Calculated properties

formula, symmetry, system, measured, theory, theoretical max. energy gap near E_F [eV], theoretical gap between the highest occupied and lowest unoccupied levels [eV]
CuIn4AlSe8, P-42m, "S substituting for Se (next to 1 Cu and 2 In), 1 in 16", -, HSE06, 1.284, 1.284
GaAlPSb, P2/m, -, -, HSE06, 0.225, 0.225
tantalum(V) nitride, Cmcm, -, -, HSE06, 2.261, 2.261
Pb5SnS5Se, Pm, "point defect Se_S⁰ (site 5 of 5), 24-atom simulation cell", -, LC-ωPBE, 4.200, 4.200
Ag3AsS4, Pmn21, -, -, GW (G₀W₀@HSE06), 1.708, 1.708
K2TiBr4I2, C2/m, -, -, SOGGA11-X, 4.180, 4.180
scheelite-type yttrium orthovanadate, I41/a, -, YVO4 (I41/amd): band gap = 3.8 eV, HSEsol, 4.334, 4.334
monoclinic gallium sesquisulfide, -, "point defect Na_Ga (site 1 of 2), 25% Na substitution", undoped Ga2S3 (Cc): band gap = 3.4 eV, SCAN0, 4.222, 4.222